Calculated properties

crystal  space group  theory  ΔE$_{f}$ [eV atom⁻¹]
Cu2AgZnLi10  C2  HSE06  -0.05
Ir$_{6}$Mo$_{2}$TiHf$_{7}$  C2  MACE-MPA-0 (machine-learned potential)  -0.79